VSb2I2 (01-14) (P-3m1, #164) by r2SCAN+rVV10 => surface energy 0.43 J/m^2
GdLiK2H6 (1 1 1) (Fm-3m, #225) by DFT (r2SCAN) => surface energy 0.14 J/m^2